Calculated properties

compound & case & method & remark & result \\
\hline
(-111)-oriented monoclinic HfO2 after surface hydroxylation (2.3 × 10¹⁴ terminal and 2.3 × 10¹⁴ bridging OH groups/cm²) & Si atom (in Cl3Si; bonded to 3 Cl, and to 2 O of the surface) of the adsorbed product of the step O-H* + SiCl4 → O-SiCl3* + HCl, coverage 0.76 per nm² & r2SCAN+rVV10 & the product may have lower forms & shortest Si–Cl bond length 2.12 Å; d_max(Si–Cl) 2.19 Å; min. Si-O bond length (to surface) 1.63 Å; maximum bond length r_max(Si–O_surf) 1.80 Å; height along the surface normal, measured from the adsorbate-free slab's topmost heavy atom 0.6 Å \\
Mo(110) (clean surface) & Si atom (in Cl3Si; bonded to 3 Cl, and to 2 Mo of the surface) of the adsorbed product of the step SiCl4 → SiCl3* + Cl*, coverage 0.89 per nm² & r2SCAN+rVV10 & the product may have lower forms & shortest Si–Cl bond length 2.06 Å; d_max(Si–Cl) 2.37 Å; min. Si-Mo bond length (to surface) 2.39 Å; maximum bond length r_max(Si–Mo_surf) 3.04 Å; height along the surface normal, measured from the adsorbate-free slab's topmost heavy atom 2.2 Å \\